Simulation summary

Calculations on LuCo3B2 [P6/mmm] with r2SCAN yield a density of states within about 0.2 eV of the Fermi level of 0.501 states/eV per atom. With PBE+D3(BJ), we obtain for TaPtS2Se2 [#164] an energy of formation of -0.62 eV/atom. With PBE, we obtain for cubic perovskite BaTiO3 (ε_[110] = +1%, uniaxial) a theoretical smallest direct gap of 1.873 eV. As measured, unstrained BaTiO3 (Pm-3m) has a band gap of 3.41 eV (thermal gap from high-temperature equilibrium conductivity (above 600 C), conductivity minimum vs PO2). With PBE, we obtain for NaCrO2 [#12] (ε_[001] = -1.5%, uniaxial) a largest spin moment on one atom of 2.990 μB.